DFT results

Within PBE0-D3(BJ), gaseous Os(PF3)3 (remark: a ground state's spin is unsure) is found to have a shortest Os-P distance, centre to ligand of 2.107 angstrom, a longest center-to-ligand Os-P distance of 2.191 angstrom, a q(Os) of the central atom, IAO of -0.40 e and an atoms-in-molecules (AIM) charge of the central Os atom of -0.04 e.
Within scalar-relativistic r²SCAN, a neutral Y atom interacting with a neutral Cs atom in vacuum (lowest-lying state found, measured from the free-atom dissociation limit) (remark: not checked against measurements) is found to have an interaction potential at an internuclear distance of 0.35 Å of 8307.4 eV, an interaction potential at an internuclear distance of 0.4 Å of 5694.6 eV, an interaction potential at an internuclear distance of 0.45 Å of 4081.2 eV, an interaction potential at an internuclear distance of 0.5 Å of 3035.5 eV, an interaction potential at an internuclear distance of 0.6 Å of 1760.8 eV and an interaction potential at an internuclear distance of 0.7 Å of 1037.0 eV.
interstitial H in amorphous In-Ga-Zn-O with an In:Ga:Zn atomic ratio of 5:1:3 was studied in r2SCAN (remark: a learned potential made the glass; not checked against measurements; leaves out levels buried in the valence band; some of its traps are shallow in r2SCAN, and may ionise in a larger cell), where its standard deviation over sites of the filled Kohn-Sham defect level (charge -1, as a hydroxyl beside two trapped electrons) equals 0.25 eV.
(La,Y):HfO₂, tetragonal P42/nmc, 6.25% La plus 6.25% Y cation-site substitution with compensating vacancies on 3.12% of O sites (fully relaxed Hf₂₈La₂Y₂O₆₂ supercell, one special quasi-random structure) was studied in PBEsol (remark: not checked against measurements; the tetragonal cell is distorted, and is tetragonal only on average), where its minimum pseudocubic lattice parameter equals 5.112 angstrom, its intermediate pseudocubic lattice constant equals 5.113 angstrom and its longest pseudocubic lattice parameter equals 5.154 angstrom.
Within r²SCAN+rVV10, zinc blende AlN with Sc on 16.7% of the cation sites (stress-free, one quasi-random Al40Sc8N48 cell) (remark: not checked against measurements) is found to have a relative energy (wurtzite phase = 0) of 95.6 meV per formula unit.
Within rev-vdW-DF2, surface-bound Al(N(CH₃)₃) on CoAl (110), Al/Co-terminated is found to have a nearest-neighbour Al_ads–Co_surf distance of 2.26 angstrom, a shortest Al_ads–Al_surf distance of 2.69 angstrom, a d_Al–N of the adsorbed species of 2.03 angstrom and a d_C–N of the adsorbed species of 1.49 angstrom.
Within transition-state theory on ωB97M-V//r²SCAN+rVV10 with a CCSD(T) cluster correction, the reaction N-SiH3* + NH3 → N-SiH2(NH2)* + H2 (co-reactant's ligand exchange; following N-H* + SiH3(NiPr2) → N-SiH3* + HNiPr2; the grafted Si is bonded to one NH of the surface) on β-Si3N4(0001) with 6.0 NH2 and 6.0 NH per nm² (1.50 nm² cell) (remark: r2SCAN+rVV10 missed its lab check on barriers) is found to have a log10 of the reaction rate per free site in s⁻¹ from the gas at 1 Torr and 100 °C of -16.9, a log10 of the reaction rate per free site in s⁻¹ from the gas at 1 Torr and 200 °C of -13.3, a log10 of the reaction rate per free site in s⁻¹ from the gas at 1 Torr and 300 °C of -10.9, a log10 of the reaction rate per free site in s⁻¹ from the gas at 1 Torr and 400 °C of -9.2, a log₁₀ of the first-order rate constant for reaction from the adsorbed state, in s⁻¹, at 100 °C of -10.5 and a log₁₀ of the first-order rate constant for reaction from the adsorbed state, in s⁻¹, at 200 °C of -6.3.
Within r²SCAN+rVV10//rev-vdW-DF2, the elementary step IrH(CO)₂* + * → Ir(CO)₂* + H* on Ir(111) (remark: this method puts whole depositions too far uphill) is found to have a ΔE of reaction with adsorbates at infinite separation of 0.06 eV.
a neutral Mo atom interacting with a neutral Xe atom in vacuum (lowest state found, positive when the dipole vector (− to +) points toward Xe) was studied in scalar-relativistic r²SCAN, where its dipole moment μ at an interatomic distance of 0.35 Å equals -4.07 D, its dipole moment μ at an interatomic distance of 0.4 Å equals -4.13 D, its dipole moment μ at an interatomic distance of 0.45 Å equals -3.70 D, its dipole moment μ at an interatomic distance of 0.5 Å equals -3.57 D, its dipole moment μ at an interatomic distance of 0.6 Å equals 1.00 D and its dipole moment μ at an interatomic distance of 0.7 Å equals -0.34 D.
the reaction [In(H₂O)₆]³⁺ + NH₃ ⇌ [In(NH₃)(H₂O)₅]³⁺ + H₂O in aqueous solution was studied in ωB97M-V/SMD//B3LYP-D4 with 12 explicit outer waters plus a DLPNO-CCSD(T) correction found without them (remark: the same calculation in ωB97M-V/SMD missed its lab check; the method's mean absolute error on like measurements is 2.3 log units), where its log K for binding at 25 °C equals 7.2.
Within HSE06 on r²SCAN+rVV10 geometries, o-ZrO₂ (Pca2₁, polar) (epitaxially strained to the (001) plane of the polar phase at -1% biaxial strain, in its own lowest-energy orientation) (remark: not checked against measurements) is found to have a calculated band gap of 5.51 eV.
Within r²SCAN on r²SCAN+rVV10 geometries, a Ti atom (in Cl2HOTi; bonded to O and 2 Cl, and to 2 O of the surface) of the adsorbed product of the step O-TiCl3* + H2O → O-TiCl2(OH)* + HCl (earlier: TiCl4 binds at O-H and loses Cl as HCl) on anatase TiO₂(001) hydroxylated to 4.7 terminal OH groups/nm² (0.78 nm⁻² coverage) (remark: the real surface's full reconstruction is left out; the product may have lower forms; less sure, as electrons probably drifted into a level that the hole pulls down) is found to have a Q_Bader of Ti (final state, incl. core-hole charge) of 1.96 e and a Bader electron gain ΔN of the adsorbate in response to core ionization (overestimates the transferred charge) of 0.58.
SF₆/α-quartz SiO₂(0001), geminal silanol density 9.7 nm⁻² (undissociated, 0.70 molecules/nm²) was studied in ωB97M-V//r²SCAN+rVV10 (remark: the same calculation in r2SCAN+rVV10 missed its lab check), where its binding energy to the surface (negative if bound) equals -0.27 eV.
the aqueous cleavage of the Si-O bond of SiF2-O in the ring SiF2O(SiH2O)4 (a cluster model of SiO2) by HF (microsolvated by 3 extra waters, 1 mol/L etchant, associative route) was studied in r²SCAN-D4/SMD//B3LYP-D4 (remark: this method missed its lab check), where its largest free energy barrier at 25 °C measured from the reactants or any preceding minimum equals 42.2 kJ mol⁻¹ and its base-10 logarithm of the per-bond Eyring rate in s⁻¹ at 25 °C and an etchant concentration of 1 mol L⁻¹ equals 5.4.
Re on Co's site in fluorite-type CoSi2 (space group Fm-3m) was studied in RPBE (remark: not checked against measurements), where its V_rel equals 9.8 Å³, its min. slope of formation energy vs. (001) in-plane biaxial tensile strain across orientational variants of the defect equals -167 meV/%, its largest (most positive or least negative) strain derivative of the formation energy among defect orientations, (001) biaxial tension equals -34 meV/%, its lowest slope of formation energy vs. tensile strain among defect orientations, uniaxial stress along [100] equals -52 meV/% and its maximum ∂E_form/∂ε over orientations, uniaxial tension along [100] with lateral relaxation equals 31 meV/%.
A Ga atom (bonded to 5 O at 1.81 to 2.28 Å) in amorphous form of Ga₂O₃ (undefected host, quenched structure no. 3) was studied in r²SCAN with semicore states (remark: such values missed their lab check; a learned potential made the glass), where its nuclear quadrupole coupling constant C_Q of ⁷¹Ga equals -29.6 MHz.